Simulation summary

Compound, Space group, System, Theory, Remark, Result
AlGd₂Rh₃, "R3̄m, No. 166", -, M06-SX, -, density of states within about 0.2 eV of the Fermi level 0.262 states/eV per atom; spin polarisation near the Fermi level 14.44 %; largest spin moment on one atom 6.989 μB
In₃Se, "Imm2, No. 44", -, DFT (r2SCAN), -, lattice constant a 4.113 Å; lattice constant b 11.34 Å; lattice constant c 4.703 Å; density 6.413 g/cm³; mean distance to the nearest neighbour 2.847 Å; shortest distance from In to another atom 2.846 Å
CrZr2NbN4, I-4m2, spins alternating (110) planes, hybrid DFT (HSE06), -, theoretical band gap 0.0 eV
CuO₂Pt, "R3̄m, No. 166", -, DFT (r2SCAN), doubtful, mean Fermi velocity 3.337 10⁵ m/s
CuScSe₂, "R3̄m, No. 166", -, HSE03, -, theoretical smallest direct gap 2.501 eV; hole mass (harmonic mean over directions) 0.387 m_e
Al₄C₄Si, "P6₃mc, No. 186", external pressure of 4.5 GPa, GLLB-SC, -, hole mass (harmonic mean over directions) 0.850 m_e
Zr3TaNb8, R3m, +0.5% biaxial strain in the (10-10) plane, DFT-PBEsol, -, "density of states within about 0.4 eV of the Fermi level 1.426 states/eV per atom; energy relative to the unstrained cell 0.513 meV/atom; mean in-plane stress, positive in tension 0.831 GPa"
AtNdO, "P4/nmm, No. 129", -, rVV10+SOC, -, net magnetic moment 1.0 μB per atom
ordered GaAs₀.₄Sb₀.₆, "R3̄m, No. 166", -, PET-OMAD-S (machine-learned potential), -, volume 21 Å³ per atom
FeIrPt₆, "I4/mmm, No. 139", (001) plane strained biaxially by -1%, DFT-PBEsol, -, density of states within about 0.2 eV of the Fermi level 0.897 states/eV per atom; spin polarisation near the Fermi level 6.08 %; largest spin moment on one atom 3.120 μB; magnetocrystalline anisotropy (positive for an easy axis) -0.350 meV/atom; magnetocrystalline anisotropy per volume (positive for an easy axis) -3.890 MJ/m³; orbital moment of the most magnetic element 0.080 μB
vanadium dioxide, "C2/m, No. 12", in the MnO₂ lattice, MS0, -, net magnetic moment 0.3 μB per atom
GeO₆TaY, "P312, No. 149", (0001) plane strained biaxially by -3%, N12, -, onset of strong absorption (10 per μm) 4.533 eV; reflectance at 589 nm 13.62 %; refractive index at 589 nm 2.170; extinction coefficient at 589 nm 0.000; refractive index at 193 nm 2.060; extinction coefficient at 193 nm 0.884
MnSb₄Se₇, "C2/m, No. 12", up-up-down spin configuration, DFT (r2SCAN), -, largest spin moment on one atom 4.386 μB
LiVS2, C2/m, -, LDA (VWN), -, net magnetic moment 0.0 μB per atom
AuCs₃PRb₂Sb, "R3m, No. 160", -, DD-RSH-CAM, -, theoretical band gap 1.7 eV
AgIn₂Sc, "Fm3̄m, No. 225", -, MS0, -, theoretical band gap 0.0 eV